DFT results

Calculations on the reaction O-H* + HfCl4 → O-HfCl3* + HCl at a full inhibitor layer of butanoic acid (bound by nPrCOOH + OH* → C4H7O2* + H2O; 3.4 per nm²), less one molecule per cell, on amorphous SiO2 with 4.1 OH per nm² (1.45 nm² cell) with r2SCAN+rVV10 (remark: an unconfirmed saddle; one patch of a glass that a learned potential made; the slab has a lower form) yield a d(H–Cl) of the reacting pair at the TS of 1.47 Å, a d(Hf–O) of the reacting pair at the TS of 2.08 Å, a smallest of 3 reacting O–H interatomic distances at the saddle point of 1.06 Å, a reacting oxygen–hydrogen distance at the transition state, longest of 3 of 1.39 Å and a d(Hf–Cl) of the reacting pair at the TS of 2.76 Å.